{"compound": "Ga₃AlN₂As₂", "space_group": "Cmm2, no. 35", "method": "SCAN", "density of states within about 0.2 eV of the Fermi energy [states/eV per atom]": 0.102}
{"compound": "LaTaO₄", "space_group": "Cmc2₁, no. 36", "method": "LDA", "remark": "doubtful: it includes the strain energy of another functional's geometry", "formation energy per atom [eV/atom]": -3.57}
{"compound": "NaAl₂NbO₆", "space_group": "P4mm, no. 99", "method": "SevenNet-l3i5 (machine-learned potential)", "remark": "without LO-TO splitting", "highest Γ-point phonon frequency [1/cm]": 880}
{"compound": "Al₂NP", "space_group": "R3m, no. 160", "method": "PBEsol", "a-axis length [angstrom]": 3.445, "unit cell dimension c [angstrom]": 17.44, "density [g/cm3]": 2.749, "nearest-neighbor distance averaged over all atoms [angstrom]": 2.027, "shortest P–neighbor distance in the first coordination shell [angstrom]": 2.252, "longest P–neighbour distance in the first coordination sphere [angstrom]": 2.344}
{"compound": "InGaS₃", "space_group": "C2/m, no. 12", "system": "biaxially strained by +1% in the (001) plane", "method": "r²SCAN", "longest In–neighbour distance in the first coordination sphere [angstrom]": 2.907, "perpendicular strain ε⊥ along the (001) normal [%]": -0.555}
{"compound": "L12-ordered Pt₃Ni", "method": "PBE", "remark": "not the ground state; doubtful", "net magnetization [μB/atom]": 0.34}
{"compound": "ordered W₀.₅Mo₀.₅S₂", "space_group": "P6̄m2, no. 187", "system": "biaxially strained by +3% in the (0001) plane", "method": "optB88-vdW", "hole effective mass (harmonic mean over directions) [mₑ]": 0.575}
{"compound": "rock-salt MgS", "space_group": "Fm-3m", "system": "+1% biaxial strain in the (001) plane", "method": "LDA", "lowest zone-center optical phonon frequency (negative if imaginary) [1/cm]": 230.1, "mean clamped-ion dielectric constant": 5.508, "directionally averaged long-wavelength refractive index": 2.347, "ne − no": -0.009, "lab value": "unstrained MgS (B1, Fm-3m): refractive index 2.271 (at 589 nm); unstrained MgS (rock-salt, Fm-3m): electronic permittivity 5.11"}